* C18H15ClN4O2 (P-1): r2SCAN + spin-orbit coupling r2SCAN-calculated gap including spin-orbit effects 1.61 eV
* ZnAu2(SO4)4 (Fdd2, No. 43): r2SCAN + spin-orbit coupling r2SCAN-calculated gap including spin-orbit effects 2.34 eV